Calculated properties

Within PET-OMAD-S (machine-learned potential), ordered Hf0.75Zr0.25O2 (Amm2, No. 38) (+1.12% shear deformation between [010] and [100]) is found to have a strain energy of 0.732 meV/atom and a shear stress τ of 1.921 GPa.
Within PBE+D3, wurtzite ZnS (P63mc, No. 186) (under biaxial strain of -3.6% in the (11-20) plane, other dimensions fixed) is found to have a strain energy of 30.20 meV/atom and an average in-plane stress (σxx + σyy)/2 (tensile > 0) of -7.410 GPa.
Within PET-OMAD-S (machine-learned potential), RuPt (P4/mmm, No. 123) (under biaxial strain of +1.6% in the (001) plane, other dimensions fixed) is found to have a strain energy of 14.52 meV/atom and an average in-plane stress (σxx + σyy)/2 (tensile > 0) of 9.725 GPa.
A sheet of W2S3Se (+1% uniaxial strain in its plane, at right angles to a shortest lattice vector, other dimensions held) was studied in GFN1-xTB (tight binding), where its strain energy equals 1.052 meV/atom and its 2D uniaxial stress σ (positive in tension) equals 1.105 N/m.